{"formula": "ZrRuSi", "sg": "P-62m", "case": "geometry optimized at the r²SCAN level", "xc": "r2SCAN + Boltzmann transport with a constant mean free path", "remark": "this method missed its lab check; so anisotropic that a polycrystal's value can lie far from the mean", "n_H(295 K) from the magnitude of the mean Hall coefficient [×10²² cm⁻³]": 1.94, "Hall mobility at 295 K divided by the mean free path in nm [cm² V⁻¹ s⁻¹]": 2.12}
{"formula": "Mg2Rh", "sg": "I4/mmm", "case": "geometry optimized at the r²SCAN level", "xc": "LAK + Boltzmann transport with a constant mean free path", "remark": "the same calculation in r2SCAN missed its lab check", "n_H(295 K) from the magnitude of the mean Hall coefficient [×10²² cm⁻³]": 3.81, "Hall mobility at 295 K divided by the mean free path in nm [cm² V⁻¹ s⁻¹]": 1.24}
{"formula": "LaNi2In", "sg": "Pmma", "case": "r2SCAN-optimized geometry with lattice parameters b < a < c", "xc": "r2SCAN + Boltzmann transport with a constant mean free path", "remark": "this method missed its lab check; the bands' parts of the mean Hall coefficient nearly cancel, so unequal scattering could change even its sign", "n_H(295 K) from the magnitude of the mean Hall coefficient [×10²² cm⁻³]": 12.8, "Hall mobility at 295 K divided by the mean free path in nm [cm² V⁻¹ s⁻¹]": 0.278}
{"formula": "thallium monotelluride", "sg": "I4/mcm", "case": "geometry optimized at the r²SCAN level", "xc": "r2SCAN + Boltzmann transport with a constant mean free path", "remark": "this method missed its lab check; without dispersion, so weakly bound layers or chains may lie too far apart; so anisotropic that a polycrystal's value can lie far from the mean", "n_H(295 K) from the magnitude of the mean Hall coefficient [×10²² cm⁻³]": 0.273, "Hall mobility at 295 K divided by the mean free path in nm [cm² V⁻¹ s⁻¹]": 4.17}
{"formula": "LaNiSn", "sg": "Pnma", "case": "r2SCAN-optimized geometry with lattice parameters b < c < a", "xc": "LAK + Boltzmann transport with a constant mean free path", "remark": "the same calculation in r2SCAN missed its lab check", "n_H(295 K) from the magnitude of the mean Hall coefficient [×10²² cm⁻³]": 1.98, "Hall mobility at 295 K divided by the mean free path in nm [cm² V⁻¹ s⁻¹]": 1.34}
{"formula": "LaRhIn", "sg": "P-62m", "case": "r2SCAN structure", "xc": "r2SCAN + spin-orbit coupling + Boltzmann transport with a constant mean free path", "remark": "the same calculation in r2SCAN missed its lab check", "n_H(295 K) from the magnitude of the mean Hall coefficient [×10²² cm⁻³]": 21.5, "Hall mobility at 295 K divided by the mean free path in nm [cm² V⁻¹ s⁻¹]": 0.160}
{"formula": "LiMgPdSb", "sg": "F-43m", "case": "r2SCAN structure", "xc": "r2SCAN + spin-orbit coupling + Boltzmann transport with a constant mean free path", "remark": "the same calculation in r2SCAN missed its lab check; the lattice has imaginary phonons at 295 K in one or more functionals", "n_H(295 K) from the magnitude of the mean Hall coefficient [×10²² cm⁻³]": 36.8, "Hall mobility at 295 K divided by the mean free path in nm [cm² V⁻¹ s⁻¹]": 0.0240}
{"formula": "SrPtSi", "sg": "P213", "case": "r2SCAN structure", "xc": "HSE06 + Boltzmann transport with a constant mean free path", "remark": "the same calculation in r2SCAN missed its lab check", "n_H(295 K) from the magnitude of the mean Hall coefficient [×10²² cm⁻³]": 0.541, "Hall mobility at 295 K divided by the mean free path in nm [cm² V⁻¹ s⁻¹]": 2.79}
{"formula": "BaAg2", "sg": "P6/mmm", "case": "geometry optimized at the r²SCAN level", "xc": "r2SCAN + spin-orbit coupling + Boltzmann transport with a constant mean free path", "remark": "the same calculation in r2SCAN missed its lab check", "n_H(295 K) from the magnitude of the mean Hall coefficient [×10²² cm⁻³]": 0.816, "Hall mobility at 295 K divided by the mean free path in nm [cm² V⁻¹ s⁻¹]": 3.36}
{"formula": "NaHg", "sg": "Cmcm", "case": "r2SCAN structure, axes c < a < b", "xc": "LAK + Boltzmann transport with a constant mean free path", "remark": "the same calculation in r2SCAN missed its lab check; so anisotropic that a polycrystal's value can lie far from the mean", "n_H(295 K) from the magnitude of the mean Hall coefficient [×10²² cm⁻³]": 1.46, "Hall mobility at 295 K divided by the mean free path in nm [cm² V⁻¹ s⁻¹]": 2.36}
{"formula": "Au2Bi", "sg": "Fd-3m", "case": "geometry optimized at the r²SCAN level", "xc": "LAK + Boltzmann transport with a constant mean free path", "remark": "the same calculation in r2SCAN missed its lab check", "n_H(295 K) from the magnitude of the mean Hall coefficient [×10²² cm⁻³]": 14.5, "Hall mobility at 295 K divided by the mean free path in nm [cm² V⁻¹ s⁻¹]": 0.199}
{"formula": "NbRh", "sg": "P4/mmm", "case": "geometry optimized at the r²SCAN level", "xc": "PBEsol + Boltzmann transport with a constant mean free path", "remark": "the same calculation in r2SCAN missed its lab check; the lattice has imaginary phonons at 295 K in one or more functionals", "n_H(295 K) from the magnitude of the mean Hall coefficient [×10²² cm⁻³]": 8.93, "Hall mobility at 295 K divided by the mean free path in nm [cm² V⁻¹ s⁻¹]": 1.21}
{"formula": "La7Rh3", "sg": "P63mc", "case": "geometry optimized at the r²SCAN level", "xc": "HSE06 + Boltzmann transport with a constant mean free path", "remark": "the same calculation in r2SCAN missed its lab check", "n_H(295 K) from the magnitude of the mean Hall coefficient [×10²² cm⁻³]": 1.07, "Hall mobility at 295 K divided by the mean free path in nm [cm² V⁻¹ s⁻¹]": 1.98}
{"formula": "CaCdSn", "sg": "P-62m", "case": "geometry optimized at the r²SCAN level", "xc": "PBEsol + Boltzmann transport with a constant mean free path", "remark": "the same calculation in r2SCAN missed its lab check; the mean Hall coefficient's sign depends on the scattering that is assumed", "n_H(295 K) from the magnitude of the mean Hall coefficient [×10²² cm⁻³]": 0.282, "Hall mobility at 295 K divided by the mean free path in nm [cm² V⁻¹ s⁻¹]": 3.34}
{"formula": "Zr3NiO", "sg": "Cmcm", "case": "relaxed using the r2SCAN functional, a the shortest axis and b the longest", "xc": "r2SCAN + Boltzmann transport with a constant mean free path", "remark": "this method missed its lab check", "n_H(295 K) from the magnitude of the mean Hall coefficient [×10²² cm⁻³]": 3.81, "Hall mobility at 295 K divided by the mean free path in nm [cm² V⁻¹ s⁻¹]": 1.04}
{"formula": "HfWSi", "sg": "Pnma", "case": "r2SCAN structure, axes b < a < c", "xc": "LAK + Boltzmann transport with a constant mean free path", "remark": "the same calculation in r2SCAN missed its lab check", "n_H(295 K) from the magnitude of the mean Hall coefficient [×10²² cm⁻³]": 5.37, "Hall mobility at 295 K divided by the mean free path in nm [cm² V⁻¹ s⁻¹]": 0.544}
{"formula": "HfOsSi", "sg": "P-62m", "case": "geometry optimized at the r²SCAN level", "xc": "r2SCAN + spin-orbit coupling + Boltzmann transport with a constant mean free path", "remark": "the same calculation in r2SCAN missed its lab check; so anisotropic that a polycrystal's value can lie far from the mean", "n_H(295 K) from the magnitude of the mean Hall coefficient [×10²² cm⁻³]": 1.38, "Hall mobility at 295 K divided by the mean free path in nm [cm² V⁻¹ s⁻¹]": 3.04}
{"formula": "Au2TiAl", "sg": "Fm-3m", "case": "geometry optimized at the r²SCAN level", "xc": "r2SCAN + Boltzmann transport with a constant mean free path", "remark": "this method missed its lab check; the lattice has imaginary phonons at 295 K in one or more functionals", "n_H(295 K) from the magnitude of the mean Hall coefficient [×10²² cm⁻³]": 1.62, "Hall mobility at 295 K divided by the mean free path in nm [cm² V⁻¹ s⁻¹]": 2.88}
{"formula": "CrB-type vanadium monoboride", "case": "r²SCAN meta-GGA geometry, axes labelled b, a, c from longest to shortest", "xc": "r2SCAN + Boltzmann transport with a constant mean free path", "remark": "this method missed its lab check", "n_H(295 K) from the magnitude of the mean Hall coefficient [×10²² cm⁻³]": 1.04, "Hall mobility at 295 K divided by the mean free path in nm [cm² V⁻¹ s⁻¹]": 4.48}
{"formula": "rock-salt tin monophosphide", "sg": "Fm-3m", "case": "geometry optimized at the r²SCAN level", "xc": "LAK + Boltzmann transport with a constant mean free path", "remark": "the same calculation in r2SCAN missed its lab check", "n_H(295 K) from the magnitude of the mean Hall coefficient [×10²² cm⁻³]": 2.58, "Hall mobility at 295 K divided by the mean free path in nm [cm² V⁻¹ s⁻¹]": 2.58}
{"formula": "Y3ReB7", "sg": "Cmcm", "case": "r2SCAN structure, axes a < c < b", "xc": "PBEsol + Boltzmann transport with a constant mean free path", "remark": "the same calculation in r2SCAN missed its lab check; the mean Hall coefficient's sign depends on the scattering that is assumed", "n_H(295 K) from the magnitude of the mean Hall coefficient [×10²² cm⁻³]": 2.55, "Hall mobility at 295 K divided by the mean free path in nm [cm² V⁻¹ s⁻¹]": 0.669}
{"formula": "CaGa4", "sg": "I4/mmm", "case": "geometry optimized at the r²SCAN level", "xc": "LAK + Boltzmann transport with a constant mean free path", "remark": "the same calculation in r2SCAN missed its lab check; so anisotropic that a polycrystal's value can lie far from the mean", "n_H(295 K) from the magnitude of the mean Hall coefficient [×10²² cm⁻³]": 1.21, "Hall mobility at 295 K divided by the mean free path in nm [cm² V⁻¹ s⁻¹]": 2.43}
{"formula": "LuCu2Si2", "sg": "I4/mmm", "case": "geometry optimized at the r²SCAN level", "xc": "HSE06 + Boltzmann transport with a constant mean free path", "remark": "the same calculation in r2SCAN missed its lab check", "n_H(295 K) from the magnitude of the mean Hall coefficient [×10²² cm⁻³]": 3.34, "Hall mobility at 295 K divided by the mean free path in nm [cm² V⁻¹ s⁻¹]": 1.02}
{"formula": "LaAg2In", "sg": "Fm-3m", "case": "r2SCAN structure", "xc": "r2SCAN + Boltzmann transport with a constant mean free path", "remark": "this method missed its lab check; the lattice has imaginary phonons at 295 K in one or more functionals", "n_H(295 K) from the magnitude of the mean Hall coefficient [×10²² cm⁻³]": 1.63, "Hall mobility at 295 K divided by the mean free path in nm [cm² V⁻¹ s⁻¹]": 2.02}
{"formula": "ZrIrSn", "sg": "P-62m", "case": "geometry optimized at the r²SCAN level", "xc": "HSE06 + Boltzmann transport with a constant mean free path", "remark": "the same calculation in r2SCAN missed its lab check; so anisotropic that a polycrystal's value can lie far from the mean; numerically unsure, as it hardly conducts in one direction", "n_H(295 K) from the magnitude of the mean Hall coefficient [×10²² cm⁻³]": 0.0894}
{"formula": "Sr5Al9", "sg": "R-3m", "case": "r2SCAN structure", "xc": "r2SCAN + spin-orbit coupling + Boltzmann transport with a constant mean free path", "remark": "the same calculation in r2SCAN missed its lab check; so anisotropic that a polycrystal's value can lie far from the mean", "n_H(295 K) from the magnitude of the mean Hall coefficient [×10²² cm⁻³]": 1.21, "Hall mobility at 295 K divided by the mean free path in nm [cm² V⁻¹ s⁻¹]": 2.01}
{"formula": "titanium diphosphide", "sg": "Pnma", "case": "r2SCAN-optimized geometry with lattice parameters b < a < c", "xc": "HSE06 + Boltzmann transport with a constant mean free path", "remark": "the same calculation in r2SCAN missed its lab check; so anisotropic that a polycrystal's value can lie far from the mean", "n_H(295 K) from the magnitude of the mean Hall coefficient [×10²² cm⁻³]": 0.465, "Hall mobility at 295 K divided by the mean free path in nm [cm² V⁻¹ s⁻¹]": 3.04}
{"formula": "Ti3Ni4", "sg": "R-3", "case": "r2SCAN structure", "xc": "HSE06 + Boltzmann transport with a constant mean free path", "remark": "the same calculation in r2SCAN missed its lab check", "n_H(295 K) from the magnitude of the mean Hall coefficient [×10²² cm⁻³]": 2.05, "Hall mobility at 295 K divided by the mean free path in nm [cm² V⁻¹ s⁻¹]": 1.75}
{"formula": "La2Ir3Ge5", "sg": "Ibam", "case": "r²SCAN meta-GGA geometry, axes labelled b, a, c from longest to shortest", "xc": "r2SCAN + spin-orbit coupling + Boltzmann transport with a constant mean free path", "remark": "the same calculation in r2SCAN missed its lab check", "n_H(295 K) from the magnitude of the mean Hall coefficient [×10²² cm⁻³]": 1.31, "Hall mobility at 295 K divided by the mean free path in nm [cm² V⁻¹ s⁻¹]": 1.14}
{"formula": "Cs5Cd2Tl11", "sg": "Amm2", "case": "r2SCAN structure, axes a < c < b", "xc": "PBEsol + Boltzmann transport with a constant mean free path", "remark": "the same calculation in r2SCAN missed its lab check; so anisotropic that a polycrystal's value can lie far from the mean", "n_H(295 K) from the magnitude of the mean Hall coefficient [×10²² cm⁻³]": 0.177, "Hall mobility at 295 K divided by the mean free path in nm [cm² V⁻¹ s⁻¹]": 5.79}
{"formula": "mitrofanovite Pt3Te4", "case": "geometry optimized at the r²SCAN level", "xc": "LAK + Boltzmann transport with a constant mean free path", "remark": "the same calculation in r2SCAN missed its lab check; without dispersion, so weakly bound layers or chains may lie too far apart; so anisotropic that a polycrystal's value can lie far from the mean", "n_H(295 K) from the magnitude of the mean Hall coefficient [×10²² cm⁻³]": 1.33, "Hall mobility at 295 K divided by the mean free path in nm [cm² V⁻¹ s⁻¹]": 2.10}
{"formula": "Ni5Ga3", "sg": "Cmmm", "case": "r2SCAN structure, axes c < a < b", "xc": "LAK + Boltzmann transport with a constant mean free path", "remark": "the same calculation in r2SCAN missed its lab check", "n_H(295 K) from the magnitude of the mean Hall coefficient [×10²² cm⁻³]": 2.80, "Hall mobility at 295 K divided by the mean free path in nm [cm² V⁻¹ s⁻¹]": 1.69}